cubic MgLa$_{3}$O in Pm-3m | MACE-MPA-0 (machine-learned potential) | polycrystalline shear modulus in the Voigt-Reuss-Hill approximation 27.58 GPa | VRH Young's modulus 70.40 GPa | C$_{11}$ 83.20 GPa | C$_{12}$ 37.10 GPa | C$_{44}$ 31.09 GPa | polycrystalline Poisson's ratio ν (Hill average) 0.276
BeFe2Si in P4/mmm | vdW-DF2 (remark: doubtful: differences from other cells or methods may come from unequal k-meshes, smearings or other settings) | polycrystalline shear modulus in the Voigt-Reuss-Hill approximation 100.5 GPa | VRH Young's modulus 256.6 GPa | C$_{11}$ 287.9 GPa | C$_{12}$ 137.6 GPa | C$_{13}$ 141.1 GPa | C$_{33}$ 313.8 GPa
triclinic La$_{4}$Pd$_{3}$Rh in P-1, P1 order with 50% unlike pairs | PET-MAD-S 1.6 (machine-learned potential) | polycrystalline shear modulus in the Voigt-Reuss-Hill approximation 13.94 GPa | VRH Young's modulus 38.75 GPa | highest Gamma-point phonon wavenumber of the calculated cell 133.4 cm⁻¹ | E − E(Cm ordering) -5.262 meV/atom | polycrystalline Poisson's ratio ν (Hill average) 0.390 | longitudinal sound velocity v$_{l}$ (polycrystalline) 3.061 km/s
orthorhombic WRuCoSi$_{3}$ in Pmm2 | PET-OMat-S (machine-learned potential) | polycrystalline shear modulus in the Voigt-Reuss-Hill approximation 61.72 GPa | VRH Young's modulus 166.5 GPa | polycrystalline Poisson's ratio ν (Hill average) 0.349 | longitudinal sound velocity v$_{l}$ (polycrystalline) 5.774 km/s | aggregate shear-wave velocity V$_{S}$ 2.780 km/s | elastic-constant Debye temperature T$_{D}$ 378.7 K
Na4NiO4 in C2/m | PET-OMat-S (machine-learned potential) | polycrystalline shear modulus in the Voigt-Reuss-Hill approximation 12.78 GPa | VRH Young's modulus 34.27 GPa | polycrystalline Poisson's ratio ν (Hill average) 0.341 | longitudinal sound velocity v$_{l}$ (polycrystalline) 4.281 km/s | aggregate shear-wave velocity V$_{S}$ 2.104 km/s | elastic-constant Debye temperature T$_{D}$ 293.8 K
orthorhombic FeGaIn in Pmmm | MACE-MPA-0 (machine-learned potential) | polycrystalline shear modulus in the Voigt-Reuss-Hill approximation 51.64 GPa | VRH Young's modulus 128.8 GPa | polycrystalline Poisson's ratio ν (Hill average) 0.247 | longitudinal sound velocity v$_{l}$ (polycrystalline) 4.501 km/s | aggregate shear-wave velocity V$_{S}$ 2.609 km/s | elastic-constant Debye temperature T$_{D}$ 331.8 K
CaCoNiSi2 in P42/mmc | MACE-MPA-0 (machine-learned potential) | polycrystalline shear modulus in the Voigt-Reuss-Hill approximation 57.17 GPa | VRH Young's modulus 143.6 GPa | C$_{11}$ 181.7 GPa | C$_{12}$ 45.73 GPa | C$_{13}$ 68.98 GPa | C$_{33}$ 150.3 GPa
tetragonal Cd$_{4}$HgSe$_{5}$ in I4/mmm | PET-OMat-S (machine-learned potential) | polycrystalline shear modulus in the Voigt-Reuss-Hill approximation 26.71 GPa | VRH Young's modulus 69.46 GPa | C$_{11}$ 94.88 GPa | C$_{12}$ 44.75 GPa | C$_{13}$ 38.04 GPa | C$_{33}$ 91.43 GPa